DFT results

Lu$_{2}$ZnC (No. 194), on the lattice of Sc2ZnC by DFT-PBEsol => density of states within about 0.2 eV of the Fermi level 0.805 states/eV per atom
Ir$_{3}$Rh (No. 221) by rSCAN => density of states within about 0.2 eV of the Fermi level 1.021 states/eV per atom
Sr$_{2}$NiP (No. 38) by DFT (LDA) => density of states within about 0.2 eV of the Fermi level 0.704 states/eV per atom, mean Fermi velocity 2.478 10⁵ m/s
Ga$_{3}$NAs$_{2}$ (No. 156), at 3 GPa by DFT (LDA) => density of states within about 0.2 eV of the Fermi level 0.091 states/eV per atom
Heusler MnCo$_{2}$Si, +4.5% biaxial strain in the (110) plane, other dimensions held by DFT-HSE06 => density of states within about 0.2 eV of the Fermi level 0.496 states/eV per atom, spin polarisation near the Fermi level -34.16 %, largest spin moment on one atom 3.673 μB, energy relative to the unstrained cell 54.69 meV/atom, mean in-plane stress, positive in tension 13.12 GPa; vs experimental value: unstrained MnCo2Si (L21, Fm-3m): ordered moment 3.6 μB (for Mn)
Pt$_{7}$Al (No. 225), on the lattice of Ir7Al by DFT-PBEsol (remark: doubtful) => density of states within about 0.2 eV of the Fermi level 0.967 states/eV per atom
Rh2ZnGe (Fm-3m) by DFT-PBEsol => density of states within about 0.2 eV of the Fermi level 0.481 states/eV per atom, mean Fermi velocity 4.114 10⁵ m/s, Drude plasma energy (mean over directions) 5.163 eV, resistivity times mean free path, ρλ (mean over directions) 13.39 10⁻¹⁶ Ω m²
LaAgCuAl3 (P-6m2), on the lattice of LaAgCuZn3 by DFT (LDA) => density of states within about 0.2 eV of the Fermi level 0.279 states/eV per atom
GeSnS3Te (P3m1) by SCAN+rVV10 => density of states within about 0.2 eV of the Fermi level 0.325 states/eV per atom
Sr$_{2}$Ir$_{3}$Rh (No. 166) by DFT (LDA) => density of states within about 0.2 eV of the Fermi level 1.017 states/eV per atom
Zr$_{4}$ZnInN$_{2}$ (No. 187) by DFT-PBEsol => density of states within about 0.2 eV of the Fermi level 0.364 states/eV per atom, shear modulus (Hill average) 84.48 GPa, Young's modulus (Hill average) 211.2 GPa, elastic constant C11 252.5 GPa, elastic constant C12 72.10 GPa, elastic constant C13 98.70 GPa
TiAl$_{4}$ (No. 139) by WC => density of states within about 0.2 eV of the Fermi level 0.495 states/eV per atom
Ru$_{5}$Ni (No. 187) by HSEsol => density of states within about 0.2 eV of the Fermi level 0.658 states/eV per atom
Ir3Ge (I4/mcm), on the lattice of Ir3Si by DFT-PBEsol => density of states within about 0.2 eV of the Fermi level 0.553 states/eV per atom
NbRu$_{2}$CN$_{2}$ (No. 38) by DFT-r2SCAN => density of states within about 0.2 eV of the Fermi level 0.534 states/eV per atom, Drude plasma energy (mean over directions) 3.036 eV, resistivity times mean free path, ρλ (mean over directions) 15.72 10⁻¹⁶ Ω m²
SrPt2Hg3 (P6/mmm), +3.38% shear strain between [0001] and [11-20] by DFT-r2SCAN => density of states within about 0.2 eV of the Fermi level 0.382 states/eV per atom, energy relative to the unstrained cell 2.738 meV/atom, shear stress 1.102 GPa
Ta$_{3}$Pd (No. 223) by r2SCAN-L => density of states within about 0.2 eV of the Fermi level 1.062 states/eV per atom
Au$_{3}$BiSe$_{4}$ (No. 12) by WC => density of states within about 0.2 eV of the Fermi level 0.286 states/eV per atom
Ge$_{7}$C (No. 38), -0.8% biaxial strain in the (001) plane by DFT (LDA) => density of states within about 0.2 eV of the Fermi level 0.090 states/eV per atom, energy relative to the unstrained cell 1.214 meV/atom, mean in-plane stress, positive in tension -1.281 GPa
LaCuAl$_{3}$ (No. 107), on the lattice of LaAuAl3 by DFT-r2SCAN => density of states within about 0.2 eV of the Fermi level 0.279 states/eV per atom, Drude plasma energy (mean over directions) 4.223 eV, Drude plasma energy (in the basal plane) 4.460 eV, Drude plasma energy (along c) 3.703 eV, resistivity times mean free path, ρλ (mean over directions) 20.85 10⁻¹⁶ Ω m², resistivity times mean free path, ρλ (in the basal plane) 19.14 10⁻¹⁶ Ω m²
Hf3PtAl3Si2 (P-62m) by HISS => density of states within about 0.2 eV of the Fermi level 0.558 states/eV per atom
ordered In$_{0.5}$Al$_{0.5}$Zn (No. 123) by DFT-r2SCAN => density of states within about 0.2 eV of the Fermi level 0.320 states/eV per atom, elastic constant C11 80.95 GPa, elastic constant C12 83.83 GPa, elastic constant C13 44.33 GPa, elastic constant C33 115.3 GPa, elastic constant C44 -8.11 GPa
TiNb2Pt (Ama2) by DFT (LDA) => density of states within about 0.2 eV of the Fermi level 0.707 states/eV per atom
VCu (No. 221), on the lattice of VRu by MS1 => density of states within about 0.2 eV of the Fermi level 0.731 states/eV per atom, mean Fermi velocity 2.152 10⁵ m/s
ordered Zr$_{0.5}$Ti$_{0.5}$Si (No. 38) by DFT-r2SCAN => density of states within about 0.2 eV of the Fermi level 0.309 states/eV per atom, mean Fermi velocity 3.921 10⁵ m/s, Drude plasma energy (mean over directions) 3.198 eV, resistivity times mean free path, ρλ (mean over directions) 24.42 10⁻¹⁶ Ω m²
Hf$_{2}$RuNi (No. 123), on the lattice of Hf2RuRh by DFT-PBEsol => density of states within about 0.2 eV of the Fermi level 0.720 states/eV per atom, mean Fermi velocity 3.896 10⁵ m/s, Drude plasma energy (mean over directions) 4.840 eV, Drude plasma energy (in the basal plane) 4.437 eV, Drude plasma energy (along c) 5.559 eV, resistivity times mean free path, ρλ (mean over directions) 10.09 10⁻¹⁶ Ω m²
Mn$_{2}$AlPb (No. 107) by DFT-PBEsol => density of states within about 0.2 eV of the Fermi level 0.777 states/eV per atom, mean Fermi velocity 1.749 10⁵ m/s, shear modulus (Hill average) 68.58 GPa, Young's modulus (Hill average) 174.0 GPa, elastic constant C11 264.7 GPa, elastic constant C12 51.77 GPa
Hg$_{3}$SnSeTe$_{3}$ (No. 123) by HSEsol => density of states within about 0.2 eV of the Fermi level 0.290 states/eV per atom
Cr3Si-type V$_{3}$Ge by DFT (LDA) => density of states within about 0.2 eV of the Fermi level 1.555 states/eV per atom
C15 TiCr$_{2}$, +1.12% shear strain between [001] and [110] by HSE12 => density of states within about 0.2 eV of the Fermi level 0.286 states/eV per atom, energy relative to the unstrained cell 0.504 meV/atom, shear stress 1.143 GPa
CaLuZn (No. 107) by DFT-HSE06 => density of states within about 0.2 eV of the Fermi level 0.643 states/eV per atom, mean Fermi velocity 4.430 10⁵ m/s, shear modulus (Hill average) 29.49 GPa, Young's modulus (Hill average) 70.20 GPa, elastic constant C11 74.78 GPa, elastic constant C12 15.94 GPa
CoSi (No. 62), +1% uniaxial strain along [010], other dimensions held by DFT-PBEsol => density of states within about 0.2 eV of the Fermi level 0.604 states/eV per atom, energy relative to the unstrained cell 0.720 meV/atom, uniaxial stress, positive in tension 2.023 GPa